{"formula": "Cu3AlO6", "sg": "P-1", "xc": "r2SCAN", "density [g/cm3]": 4.67, "decomposition energy (negative if stable) [meV per atom]": 169, "energy of cohesion [eV per atom]": 4.36}